Si at the Σ3 (112)[1-10] symmetric tilt grain boundary (coherent twin) in bcc Mo, occupying Mo lattice sites, 1.37 solutes per nm² by r2SCAN + Landauer transport (remark: this method missed its lab check on pure metals' clean boundaries; may not be converged) => specific resistance added to the clean boundary's 0.082 fΩ m², specific resistance 0.742 fΩ m², mean electron reflection probability 47.1 %, Landauer conductance per area 0.6345 ×10¹⁵ S/m²
Ta at the Σ7 (0001) twist grain boundary in hcp Ru, substituting for Ru, 0.75 solute atoms per nm² by PBEsol + Landauer transport (remark: the same calculation in r2SCAN missed its lab check on pure metals' clean boundaries; may not be converged) => specific resistance added to the clean boundary's 0.010 fΩ m², specific resistance 0.635 fΩ m², mean electron reflection probability 51.6 %, Landauer conductance per area 0.8119 ×10¹⁵ S/m²